Computed values

[DFT-r2SCAN] TiNiSi4 in R-3m, +1.5% uniaxial strain along [11-20], other dimensions held: average nearest-neighbor distance ⟨dNN⟩ = 2.356 Å, smallest first-neighbour distance of silicon = 2.272 Å, longest Si–X distance (X = first-shell neighbor) = 2.984 Å
[SCAN] Mo2IrRh in Cmmm: average volume per atom = 14.4 Å3/atom